Computed values

Within GGA-PBEsol, AlTe [Fm-3m] is found to have a DOS within ~0.4 eV of E_F of 0.416 states/eV per atom.
A Na_Ba center in Ba2Nb5O9 [P4/mmm] (1 out of 4) was studied in r2SCAN+SOC, where its DOS within ~0.4 eV of E_F equals 0.171 states/eV per atom.
A Zn_Mg center (4-fold site) in Mg2Ge [P31m] (1 out of 18) was studied in r²SCAN, where its DOS within ~0.4 eV of E_F equals 0.189 states/eV per atom.
Au3SnSb2 [I4/mmm] was studied in r²SCAN, where its DOS within ~0.4 eV of E_F equals 0.411 states/eV per atom.